Q: What does PBEsol give for lithium tin bromide (LiSn₂Br₅) (P1̄, no. 2) (cell parameters taken from LiSn₂Cl₅) (remark: without LO-TO splitting)?
A: The highest Γ-point phonon frequency is 355 cm^-1.

Q: What does r2SCAN give for ordered PbGe₀.₂₅Sn₀.₇₅ (Cmm2, no. 35) (remark: without LO-TO splitting)?
A: The highest Γ-point phonon frequency is 189 cm^-1.

Task: estimate the PET-MAD-S 1.6 (machine-learned potential) result for Al₂Ga₂N₃P (Cm, no. 8).
Answer: bulk modulus K 158 GPa

Task: estimate the LDA result for intermetallic YCu₄Zn₂ (I4/mmm, no. 139).
Answer: average DOS within approximately ±0.2 eV of the Fermi level 0.446 states/eV per atom

Q: What does HSE06 give for tantalum zirconium carbide (TaZrC) (P31m, no. 157)?
A: The E_f is -0.62 eV atom⁻¹.

Task: estimate the HSE06 result for hafnium palladium silicide (Hf₂PdSi₂) (Immm, no. 71).
Answer: mean atomic volume 16.5 Å³/atom

Task: estimate the rSCAN result for ZrZn2Sb (I-4m2).
Answer: mean atomic volume 18.5 Å³/atom

Task: estimate the MGGAC result for digallium pentatelluride (C2/m, no. 12).
Answer: direction-averaged hole mass mh (harmonic mean) 0.334 m₀

Q: What does rVV10 give for zirconium molybdenum sulfide (ZrMoS₄) (Pmmn, no. 59) (under uniaxial strain of +1.2% in the [100] direction) (remark: without LO-TO splitting)?
A: The highest Γ-point phonon frequency is 367 cm^-1.

Task: estimate the PBEsol result for CdZn3O4 (R3m) (remark: without LO-TO splitting).
Answer: highest Γ-point phonon frequency 566 cm^-1

Q: What does PBEsol give for Ca₂Cu₂PAs (P6̄m2, no. 187)?
A: The lowest ω_opt(Γ) (< 0 if imaginary) is 92.23 cm^-1.

Task: estimate the r2SCAN result for MgPtZnIn (F-43m).
Answer: crystal density 9.716 g/cm³, mean nearest-neighbour (NN) spacing 2.810 Å, a 6.488 Å and ⟨dNN⟩ (Zn site, 8-fold coordination) 2.810 Å